DFT results

At the PBEsol on HSE06 geometries level, antisite gallium on the nitrogen sublattice in wurtzite GaN (P63mc, No. 186) (charge +1, spin 3/2, about C3v symmetry, nucleus: Ga with 4 N at 1.96 to 1.97 Å, 3.27 Å from the atom with the most spin) shows a ⁶⁹Ga quadrupolar coupling constant CQ of 0.63 MHz and a Voronoi spin population of the atom of 0.007 electrons.